Q: What does r2SCAN+rVV10 on rev-vdW-DF2 geometries give for an ordered monolayer of the sulfonic acid C18H38O3S (R-SO3H → RSO3* + H*, R = octadecyl, H* on a surface anion) on bare AlN(10-10) (2.59 molecules per nm², 2 per cell) (remark: this kind of calculation missed its lab check; such changes were mostly too negative)?
A: The work function shift relative to the uncoated surface, from the vacuum potential step in the absence of band bending is -0.27 eV.

Task: estimate the r2SCAN+rVV10 on rev-vdW-DF2 geometries result for an ordered monolayer of the amine C12H27N (R-NH2 → RNH2*, R = dodecyl) on bare Ag(111) (3.97 molecules per nm², 2 per cell) (remark: this kind of calculation missed its lab check; such changes were mostly too negative).
Answer: WF shift vs. uncoated substrate -2.14 eV

Q: What does r2SCAN+rVV10 on rev-vdW-DF2 geometries give for an ordered monolayer of the phosphonic acid C11H23O3P (R-PO(OH)2 → RPO3H* + H*, R = undec-10-enyl, H* on a surface anion) on clean rutile TiO₂(110) (2-molecule cell, 3.49 molecules/nm²) (remark: this kind of calculation missed its lab check; sensitive to the slab's thickness; such changes were mostly too negative; protons moved, so the layer isn't quite the equation's product)?
A: The work function shift relative to the uncoated surface, from the vacuum potential step in the absence of band bending is -1.28 eV.

Q: What does rev-vdW-DF2 give for an ordered monolayer of the alkyne C8H6 (R-C≡CH → RCC* + ½ H2, R = phenyl) on bare TiN(100) surface (2-molecule cell, 4.48 molecules/nm²) (remark: this kind of calculation missed its lab check; such changes were mostly too negative)?
A: The WF shift vs. uncoated substrate is 0.84 eV.

Q: What does BEEF-vdW on rev-vdW-DF2 geometries give for an ordered monolayer of the carboxylic acid C19H38O2 (R-COOH → RCOO* + ½ H2, R = octadecyl) on bare Al(111) surface (1-molecule cell, 4.84 molecules/nm²) (remark: this kind of calculation missed its lab check; such changes were mostly too negative; a thicker slab binds a little more weakly)?
A: The WF shift vs. uncoated substrate is -1.83 eV.

Task: estimate the optB88-vdW on rev-vdW-DF2 geometries result for an ordered monolayer of the carboxylic acid C12H24O2 (R-COOH → RCOO* + ½ H2, R = undecyl) on bare Ir(111) surface (1-molecule cell, 3.93 molecules/nm²) (remark: this kind of calculation missed its lab check; such changes were mostly too negative; noisy by about 0.05 eV).
Answer: WF shift vs. uncoated substrate -1.84 eV

Task: estimate the BEEF-vdW on rev-vdW-DF2 geometries result for an ordered monolayer of the carboxylic acid C12H25NO2 (R-COOH → RCOO* + H*, R = 11-aminoundecyl, H* on a surface anion) on bare GaN(101̄0) surface (2-molecule cell, 2.43 molecules/nm²) (remark: this kind of calculation missed its lab check; such changes were mostly too negative).
Answer: work function shift relative to the uncoated surface, from the vacuum potential step in the absence of band bending -1.16 eV

Task: estimate the rev-vdW-DF2 result for an ordered monolayer of the silanetriol C8H20O3Si (O-H* + R-Si(OH)3 → O-Si(OH)2R* + H2O, R = octyl) on hydroxylated α-Al₂O₃(11̄02) with terminal and bridging OH densities of 4.1 and 4.1 nm⁻² respectively (1-molecule cell, 4.11 molecules/nm²) (remark: this kind of calculation missed its lab check; such changes were mostly too negative; the silanes aren't cross-linked; protons moved, so the layer isn't quite the equation's product).
Answer: work function shift relative to the uncoated surface, from the vacuum potential step in the absence of band bending 0.90 eV

Q: What does optB88-vdW on rev-vdW-DF2 geometries give for an ordered monolayer of the phosphonic acid C12H11O3P (R-PO(OH)2 → RPO3H* + ½ H2, R = biphenyl-4-yl) on bare Ta(110) surface (2-molecule cell, 5.21 molecules/nm²) (remark: this kind of calculation missed its lab check; such changes were mostly too negative; noisy by about 0.05 eV; a proton has passed between the heads, so the equation gives their average form)?
A: The WF shift vs. uncoated substrate is -2.74 eV.

Task: estimate the optB88-vdW on rev-vdW-DF2 geometries result for an ordered monolayer of the sulfonic acid C6H6O3S (R-SO3H → RSO3* + H*, R = phenyl, H* on a surface anion) on bare monoclinic ZrO2(001) (3.73 molecules per nm², 1 per cell) (remark: this kind of calculation missed its lab check; such changes were mostly too negative; the surface may rebuild to a lower form; includes a rearrangement of the surface).
Answer: work function shift relative to the uncoated surface, from the vacuum potential step in the absence of band bending -2.07 eV

Task: estimate the optB88-vdW on rev-vdW-DF2 geometries result for an ordered monolayer of the alcohol C18H38O (R-OH → RO* + H*, R = octadecyl, H* on a surface anion) on bare tetragonal SrTiO3(001), SrO-ended (4.95 molecules per nm², 3 per cell) (remark: this kind of calculation missed its lab check; such changes were mostly too negative).
Answer: work function shift relative to the uncoated surface, from the vacuum potential step in the absence of band bending 1.82 eV

Q: What does BEEF-vdW on rev-vdW-DF2 geometries give for an ordered monolayer of the thiol C12H10S (R-SH → RS* + ½ H2, R = biphenyl-4-yl) on bare Rh(111) surface (1-molecule cell, 3.22 molecules/nm²) (remark: this kind of calculation missed its lab check; such changes were mostly too negative)?
A: The WF shift vs. uncoated substrate is -1.34 eV.

Q: What does rev-vdW-DF2 give for an ordered monolayer of the phosphonic acid C6H7O3P (R-PO(OH)2 → RPO3H* + ½ H2, R = phenyl) on bare Re(0001) surface (2-molecule cell, 4.36 molecules/nm²) (remark: this kind of calculation missed its lab check; such changes were mostly too negative)?
A: The WF shift vs. uncoated substrate is -2.70 eV.

Q: What does r2SCAN+rVV10 on rev-vdW-DF2 geometries give for an ordered monolayer of the phosphonic acid C12H24F3O3P (R-PO(OH)2 → RPO3H* + H*, R = 12,12,12-trifluorododecyl, H* on a surface anion) on clean wurtzite ZnO(101̄0) (2-molecule cell, 2.39 molecules/nm²) (remark: this kind of calculation missed its lab check; such changes were mostly too negative; protons moved, so the layer isn't quite the equation's product)?
A: The work function shift relative to the uncoated surface, from the vacuum potential step in the absence of band bending is 0.99 eV.

Q: What does optB88-vdW on rev-vdW-DF2 geometries give for an ordered monolayer of the aminosilane C8H21NSi (O-H* + R-SiMe2(NMe2) → O-SiMe2R* + HNMe2, R = butyl) on OH-terminated 4H-SiC(0001), one OH per outermost Si atom (1-molecule cell, 3.05 molecules/nm²) (remark: this kind of calculation missed its lab check; on the hexagonally stacked one of this polytype's two terraces; such changes were mostly too negative; the uncoated slab has two close forms, which differ in work function; the reference surface relaxed to a lower form)?
A: The work function shift relative to the uncoated surface, from the vacuum potential step in the absence of band bending is -0.25 eV.

Q: What does rev-vdW-DF2 give for an ordered monolayer of the phosphonic acid C4H11O3P (R-PO(OH)2 → RPO3H* + ½ H2, R = butyl) on bare RuAl(110) surface (1-molecule cell, 3.99 molecules/nm²) (remark: this kind of calculation missed its lab check; r2SCAN+rVV10's magnetism here may be an artefact; such changes were mostly too negative)?
A: The WF shift vs. uncoated substrate is -1.06 eV.

Q: What does rev-vdW-DF2 give for an ordered monolayer of the thiol C18H38S (R-SH → RS* + ½ H2, R = octadecyl) on bare θ-TaN(0001), Ta termination (2-molecule cell, 5.38 molecules/nm²) (remark: this kind of calculation missed its lab check; such changes were mostly too negative)?
A: The WF shift vs. uncoated substrate is -2.57 eV.

Q: What does rev-vdW-DF2 give for an ordered monolayer of the amine C18H39N (R-NH2 → RNH2*, R = octadecyl) on bare RuO₂(110) surface (2-molecule cell, 3.4 molecules/nm²) (remark: this kind of calculation missed its lab check; r2SCAN+rVV10's magnetism here may be an artefact; such changes were mostly too negative; without spin, though the layer may be magnetic)?
A: The WF shift vs. uncoated substrate is -1.92 eV.

Task: estimate the optB88-vdW on rev-vdW-DF2 geometries result for an ordered monolayer of the thiol C18H38S (R-SH → RS* + H*, R = octadecyl, H* on a surface anion) on bare MgO(100) surface (1-molecule cell, 3.79 molecules/nm²) (remark: this kind of calculation missed its lab check; such changes were mostly too negative; protons moved, so the layer isn't quite the equation's product).
Answer: work function shift relative to the uncoated surface, from the vacuum potential step in the absence of band bending -0.97 eV

Q: What does BEEF-vdW on rev-vdW-DF2 geometries give for an ordered monolayer of the phosphonic acid C7H9O3P (R-PO(OH)2 → RPO3H* + ½ H2, R = benzyl) on bare Ru(0001) surface (2-molecule cell, 4.54 molecules/nm²) (remark: this kind of calculation missed its lab check; such changes were mostly too negative)?
A: The WF shift vs. uncoated substrate is -2.25 eV.

Task: estimate the BEEF-vdW on rev-vdW-DF2 geometries result for an ordered monolayer of the carboxylic acid C7HF5O2 (R-COOH → RCOO* + ½ H2, R = pentafluorophenyl) on bare Ni(111) surface (2-molecule cell, 3.21 molecules/nm²) (remark: this kind of calculation missed its lab check; such changes were mostly too negative).
Answer: WF shift vs. uncoated substrate 0.27 eV